DFT results

[r2SCAN+rVV10] Zr(NEtMe)4 adsorbed on hydroxylated monoclinic ZrO2(-111), with 4.5 bridging OH per nm², adsorbed without dissociation, 0.75/nm² (remark: a bond of the surface opens): shortest bond from adsorbate N to surface Zr = 2.44 Å, shortest bond from adsorbate Zr to surface O = 2.19 Å, shortest donor-H-to-acceptor distance in O-H···N hydrogen bonds from the surface = 1.98 Å, largest change in zirconium-nitrogen bond length on adsorption = 0.371 Å, largest change in carbon-nitrogen bond length on adsorption = 0.053 Å, largest change in carbon-hydrogen bond length on adsorption = -0.017 Å
[HSE06 on r2SCAN geometries] amorphous In-Ga-Zn oxide (In:Ga:Zn = 1:1:4), In atom (bonded to 5 O; 3.99 Å from the defect) at interstitial H (charge -1; as H on metal; nearest metals Zn at 1.7 Å, Zn at 1.8 Å, Zn at 2.4 Å, Zn at 2.6 Å and Zn at 2.6 Å) (remark: such values missed their lab check, which had only other elements; a learned potential made the glass; usually not the lowest form at this charge): C_Q (e²qQ/h) of ¹¹⁵In = -214 MHz
[ωB97M-V//ωB97X-D3(BJ)] gas-phase DEA reaction IrHCl₃ + e⁻ → IrCl₃ + H⁻ (remark: not checked against measurements): 0 K thermochemical threshold energy = 1.85 eV
[r2SCAN+rVV10//rev-vdW-DF2] AlClI₂(a) → AlI₂(a) + Cl(a) on CoAl(110)-Al/Co (remark: the same calculation in rev-vdW-DF2 missed its lab check; an adsorbate has partly split; the slab's lower magnetic state isn't used): activation energy (Ea) relative to the adsorbed reactant state = 1.13 eV
[rev-vdW-DF2] β-Si₃N₄(0001) with surface densities of 6.0 nm⁻² for NH₂ and 6.0 nm⁻² for NH, band of the antisymmetric N-H stretch of hydrogen-bonded NH2 bonded to Si (one mode per cell) at the reacting site before the step N-MoCl4* + NH3 → N-MoCl3(NH2)* + HCl (earlier: MoCl5 binds at N-H and loses Cl as HCl; one surface proton had also moved), simulation cell of 1.5 nm² (remark: such values missed their lab check in r2SCAN+rVV10): harmonic frequency ω = 3445 cm^-1
[optB88-vdW//rev-vdW-DF2] reaction Ni(iPr-amd)2* → Ni(iPr-amd)* + iPr-amd* on Ni/Si-terminated NiSi(111) precovered with 2.6 H per nm², 1.54 nm² cell, iPr-amd: N,N'-diisopropylacetamidinate (remark: the same calculation in rev-vdW-DF2 missed its lab check on clean surfaces' barriers; the layer rearranges into a higher form than its reference, and a lower one may exist): apparent activation barrier, referenced to the gas-phase reactant = -3.69 eV, change in transition-state energy from the clean surface, with both energies relative to the gas = -0.80 eV
[HSE06 on r2SCAN geometries] non-crystalline InGaZnO₄, Zn atom (neighbours O at 1.90, 2.02, 2.03, 2.15 and 2.35 Å; nearest metal Zn at 2.72 Å; 3.85 Å from the defect) at interstitial H (charge 0; as H on metal; nearest metals Zn at 1.7 Å, Ga at 2.2 Å, Zn at 2.8 Å, Ga at 2.8 Å and Ga at 3.0 Å) (remark: a learned potential made the glass; the isotropic part lacks core polarization; this form is never the stable one in HSE06): isotropic part of the ⁶⁷Zn hyperfine interaction = -5.6 MHz, ⁶⁷Zn hyperfine tensor eigenvalue closest to zero = -5.0 MHz, principal value of A(⁶⁷Zn) with the second-largest magnitude = -5.5 MHz, principal ⁶⁷Zn hyperfine coupling constant of largest magnitude = -6.2 MHz
[RPBE on rescaled rev-vdW-DF2 geometries] N_Ta in TaSi₂(101̄2) (Si-terminated, site depth 1.2 Å), nitrogen relaxes away from the ideal site (remark: the same calculation in rev-vdW-DF2 missed its lab check on pure metals): formation energy of substitutional N at the Ta site relative to NH₃(g) − 3/2 H₂(g) and Ta(s) = 3.61 eV, energy of segregation from the corresponding site 4.2 Å deep to this site (negative if favorable) = -1.65 eV
[r2SCAN+rVV10] Mg and Ta co-doped wurtzite AlN (16.7% and 8.33% of cation sites, respectively), (0001) growth plane, +3% biaxial strain, one quasi-random Al₃₆Mg₈Ta₄N₄₈ simulation cell, free of domain walls (remark: not checked against measurements): C11 = 298 GPa, C12 = 102 GPa, C13 = 111 GPa, C33 = 193 GPa, C44 = 118 GPa
[ωB97X-D3(BJ)] the gas-phase silylation SiCl(CH3)3 + Si2H6 → CH3Si(CH3)2SiH3 + SiH3Cl: Si-Si distance (new bond in the first product) = 2.33 Å, Si-Si Mayer bond order (new bond in the first product) = 0.93, first-product Hirshfeld net charge on the reaction-site Si = 0.29 e, Si-Cl distance (new bond, second product) = 2.05 Å, Si-Cl Mayer BO (bond formed, product 2) = 1.13, Hirshfeld charge on Si in the second product = 0.34 e
[ωB97M-V/SMD//B3LYP-D4] wet-etch step in which aqueous OH⁻ breaks the In-N bond of the InN cluster model In(OH)₂(H₂O)-NHIn(OH)₂(H₂O), 3 additional explicit water molecules, 1 M etchant, hydrolysis (remark: this method missed its lab check; the change with temperature is unreliable; the metal has fewer neighbors than in many solids, so may react far more easily than its film; the metal may hold too few waters; ωB97M-V's barriers on metals are below measured ones; forms with a further bridge, which can be much lower, were left out): Δ‡G at 80 °C (greatest increase from the reactants or any preceding local minimum) = 57.1 kJ mol⁻¹, log10 of the pseudo-first-order Eyring rate constant per bond in s⁻¹ at 80 °C and 1 mol/L etchant = 4.4
[LAK with a full core hole on r2SCAN geometries] a-InZnO (In:Zn = 1:1), O atom (neighbours In at 2.05 Å (which has 5 O), In at 2.09 Å (5 O), In at 2.18 Å (6 O); 2.54 Å from the defect) at an O vacancy (charge 0; the missing O was bonded to 4 In; nearest metals In at 1.9 Å, In at 2.1 Å, In at 2.2 Å, In at 2.4 Å and Zn at 3.5 Å) (remark: such values missed their lab check; a learned potential made the glass; it may ionize in a larger cell): O K-edge XANES onset shift (same atom, with defect minus without) = -0.39 eV, centre-of-gravity shift of the O K-edge absorption spectrum with respect to the same atom in the defect-free cell = -0.24 eV
[B2GP-PLYP-D3(BJ)//ωB97X-D3(BJ)] electron-induced heterolytic dissociation TiF₄(C₂H₄) → TiF₄⁻ + C₂H₄⁺ in the gas phase (remark: not checked against measurements): 0 K thermochemical threshold energy = 8.81 eV
[HSE06 on r2SCAN geometries] amorphous In-Ga-Zn oxide (In:Ga:Zn = 5:1:3), O atom (of a hydroxyl; neighbours In at 2.18 Å (which has 6 O), Zn at 2.20 Å (6 O), In at 2.25 Å (6 O); H at 0.978 Å; 0.98 Å from the defect) at interstitial H (charge +1; as a hydroxyl; nearest metals In at 2.6 Å, Zn at 2.6 Å, In at 2.6 Å, In at 2.6 Å and In at 2.7 Å) (remark: such values missed their lab check; a learned potential made the glass): oxygen-17 quadrupolar coupling C_Q = -4.99 MHz, EFG asymmetry parameter η = 0.16
[DFT (r2SCAN)] gallium(III) nitride (GaN), Zn interstitial (Znᵢ), net charge +2 e: on-site spring constant k_min of zinc in the most compliant direction = 9.8 eV/Å², on-site force constant of Zn along the intermediate principal axis = 15.8 eV/Å², maximum principal value of the onsite force-constant tensor Φii of the zinc atom = 15.8 eV/Å²
[PBE0-D3(BJ)//ωB97X-D3(BJ)] BCl₂⁺ + NH₂⁻ channel in the electron-impact ion-pair dissociation of gas-phase BCl₂(NH₂) (remark: not checked against measurements): 0 K thermochemical threshold energy = 12.55 eV
[HSE06 ΔSCF on r2SCAN+rVV10 geometries] a-Al₂O₃ (7.2 OH/nm²), Cl atom (in Cl2HSi; bonded to Si; one of 2 alike) of reacted SiHCl3 (split into Cl2H2OSi (with OH from the slab, with no bond to the surface) and Cl (on Al)), surface coverage 0.90 nm⁻² (remark: not checked against measurements; one small patch, and a learned potential made the glass; the surface is metastable, as it has a lower form; other products may be lower): Cl 2p3/2 binding energy shift relative to Cl bonded to Si in gas-phase SiHCl₃ = -1.40 eV
[r2SCAN+rVV10] Si-doped antipolar orthorhombic Pbca Hf₀.₅Zr₀.₅O₂ with 6.25% of the cation sites occupied by Si, Hf₁₅Zr₁₅Si₂O₆₄ SQS supercell, one configuration, matched to the polar phase's (111) plane at -3% biaxial strain, own lowest-energy orientation: average effective coordination number of O = 3.2, average bond length of O = 2.081 Å
[HSE06 on r2SCAN+rVV10 geometries] monoclinic P21/c phase of Hf₀.₅Zr₀.₅O₂ with 3.12 cat.% Ge and an uncompensated O-vacancy site fraction of 1.56%, unstressed, disorder represented by a single Zr₁₆Hf₁₅GeO₆₃ quasirandom cell (remark: not checked against measurements): relative energy with respect to the ferroelectric Pca2_1 phase = -53.0 meV per formula unit
[harmonic transition-state theory on optB88-vdW//rev-vdW-DF2] reaction Cu(acac)2* → Cu(CH3C(O)CHC(CH2)O)(acac)* + H* on Al-terminated θ-CuAl2(001) precovered with 15.9 Al per nm², 1.83 nm² cell, acac: acetylacetonate (remark: the same calculation in rev-vdW-DF2 missed its lab check on clean surfaces' barriers; may be too fast, as any rise to the separated fragments isn't counted): log10 of the reactive sticking probability at 300 °C = 0.0
[HSE06 on r2SCAN geometries] In-Ga-Zn oxide (amorphous, 1:3:6 metal atomic ratio), O atom (bonded to 1 Ga and 2 Zn at 1.78 to 1.97 Å), quenched structure 2, no defects (remark: such values missed their lab check; a learned potential made the glass): oxygen-17 quadrupolar coupling C_Q = 4.86 MHz
[r2SCAN-D4//ωB97X-D3(BJ)] reactant complex of the gas-phase ligand exchange MoH2Cp2 + AlI3 → MoHCp2I + AlHI2, multiplicity: singlet (remark: not checked against measurements): enthalpy at 298 K with respect to the infinitely separated reactants = -121.7 kJ mol⁻¹
[PBEsol ΔSCF on r2SCAN+rVV10 geometries] α-cristobalite SiO2(101) with 4.9 single silanols per nm², Zr atom (in Cl2H2NZr; bonded to N and 2 Cl, and to 2 O of the surface) of the adsorbed product of the step O-ZrCl3* + NH3 → O-ZrCl2(NH2)* + HCl (earlier: ZrCl4 binds at O-H and loses Cl as HCl), coverage 0.61 per nm² (remark: its lab check passed, but had no case like this; its calibration, in a metal, may not carry over; the product may have lower forms; less sure for a transition metal in a compound): Zr 3d5/2 XPS binding energy referred to the vacuum level of the surface before adsorption and calibrated to a single measured peak = 187.81 eV
[detailed balance with unit sticking on optB88-vdW//rev-vdW-DF2] cyclo[CH2CH2CH2CHCH] adsorbed on Si-terminated IrSi(011) (axes b < a < c) (remark: the same calculation in rev-vdW-DF2 missed its lab check on binding energies): desorption rate constant at 200 °C, log10(k/s⁻¹) = 5.6, desorption rate constant at 300 °C, log10(k/s⁻¹) = 7.8, desorption rate constant at 400 °C, log10(k/s⁻¹) = 9.3